Calculated properties

CoZrSc₄ (C2/m) by r2SCAN meta-GGA -> shear modulus 39.7 GPa, modulus of elasticity in tension 99.2 GPa, ν 0.25, ρ_calc 4.26 g cm⁻³, B 65.2 GPa, AU 0.25